{"formula": "monoclinic Nb6C5", "sg": "C2/m", "case": "Na_Nb defect (site 1 of 2), site fraction 1/18", "xc": "DFT-PBEsol", "energy of substitution [eV]": 4.0}
{"formula": "Ca6Mg5Al", "sg": "C2/m", "case": "Mn_Mg defect (site 1 of 3), site fraction 1/10", "xc": "DFT-PBEsol", "energy of substitution [eV]": 1.7}
{"formula": "Sn5Ge3Si4", "sg": "Pm", "case": "Bi_Sn defect (site 5 of 5), site fraction 1/10", "xc": "rMS-RPBEl", "remark": "doubtful: it includes the strain energy of another functional's geometry", "energy of substitution [eV]": 0.7}
{"formula": "Ga2Se2Te", "sg": "I41md", "case": "Cl_Se defect, site fraction 1/12", "xc": "PBEsol+D3(BJ)", "remark": "doubtful: it includes the strain energy of another functional's geometry", "energy of substitution [eV]": 0.5}
{"formula": "MoOBr4", "sg": "I4", "case": "F substituting for O, 1 in 5", "xc": "r2SCAN+rVV10", "energy of substitution [eV]": -0.6}
{"formula": "Co2HfSi2", "sg": "I4/mmm", "case": "Bi_Si defect, site fraction 1/10", "xc": "BLYP", "remark": "doubtful: it includes the strain energy of another functional's geometry", "energy of substitution [eV]": 3.8}
{"formula": "Ga2AlSb3", "sg": "Pmm2", "case": "In substituting for Ga (site 2 of 3), 1 in 8", "xc": "DFT-r2SCAN", "energy of substitution [eV]": 0.1}
{"formula": "CaRh4P3", "sg": "P4/mmm", "case": "Fe_Rh defect, site fraction 1/16", "xc": "TM", "remark": "doubtful: it includes the strain energy of another functional's geometry", "energy of substitution [eV]": 0.6}
{"formula": "La5Sn3I", "sg": "P63/mcm", "case": "Te substituting for I, 1 in 4", "xc": "DFT-r2SCAN", "energy of substitution [eV]": -0.5}
{"formula": "Ag4Sn2Se5", "sg": "C2/m", "case": "Sb_Sn defect, site fraction 1/6", "xc": "DFT-r2SCAN", "energy of substitution [eV]": 0.4}
{"formula": "Ga2AlP3", "sg": "Pm", "case": "Si substituting for Al (site 1 of 2), 1 in 4", "xc": "r2SCAN+D3(BJ)-ATM", "energy of substitution [eV]": 2.0}
{"formula": "AgAuS2", "sg": "P-1", "case": "Cd substituting for Ag, 1 in 9", "xc": "DFT-PBEsol", "energy of substitution [eV]": -0.6}